Calculated properties

Within DFT (PBEsol), Ta3Mn2Fe (P4/mmm) is found to have an atomic volume of 14 A^3/atom.
Within PBEsol+D3(BJ), SrCdS2O8 (R-3) is found to have an atomic volume of 12 A^3/atom.
CuGa2AsS2 (I-4m2) was studied in PET-MAD-S 1.6 (machine-learned potential), where its atomic volume equals 20 A^3/atom.
Within HSE06 hybrid DFT, Mg2Cd4Se5Te (P3m1) is found to have an atomic volume of 29 A^3/atom.